When Zr3AlO in Pm-3m is calculated with DFT (r2SCAN), the bulk elastic modulus is 142 GPa.
We ran DFT (r2SCAN) on hexagonal Hf3Nb2Al3N in P63/mcm, no. 193 and found that its bulk elastic modulus is 155 GPa.
When monoclinic Ge2Si2O7 in C2/c, no. 15 is calculated with DFT (r2SCAN), the bulk elastic modulus is 105 GPa.
When orthorhombic ScTi3V4Mo4B8C4 in Amm2, no. 38 is calculated with DFT (PBEsol), the bulk elastic modulus is 279 GPa.
When trigonal Ta6C5 in P3112, no. 151 is calculated with DFT (r2SCAN), the bulk elastic modulus is 283 GPa.
We ran DFT (r2SCAN) on orthorhombic Ta3B2C in Cmmm, no. 65 and found that its bulk elastic modulus is 305 GPa.
When monoclinic YSc3O in P21/c, no. 14 is calculated with DFT (r2SCAN), the bulk elastic modulus is 68 GPa.
We ran DFT (r2SCAN) on tetragonal BeGa5SiBAs8 in P-42m, no. 111 and found that its bulk elastic modulus is 81 GPa.
When Cd9O2S7 in P-4m2 is calculated with DFT (r2SCAN), the bulk elastic modulus is 69 GPa.
We ran DFT (r2SCAN) on orthorhombic CdIn3GeN5 in C2221, no. 20 and found that its bulk elastic modulus is 148 GPa.
When Sc3CuO in Pm-3m is calculated with DFT (r2SCAN), the bulk elastic modulus is 111 GPa.
When cubic calcium nitride hydride (Ca2NH) in Fd-3m, no. 227 is calculated with DFT (r2SCAN), the bulk elastic modulus is 59 GPa.
When Ca2IrTaO6 in P21/c is calculated with DFT (PBEsol), the bulk elastic modulus is 191 GPa.
When trigonal Sc5Ti6B10C6 in P-3m1, no. 164 is calculated with r2SCAN+rVV10, the bulk elastic modulus is 222 GPa.
We ran DFT (PBEsol) on orthorhombic LiGa2VN4 in Pmn21, no. 31 and found that its bulk elastic modulus is 139 GPa.
We ran DFT (r2SCAN) on rhombohedral CsScHf3Zr8N16 in R3m, no. 160 and found that its bulk elastic modulus is 71 GPa.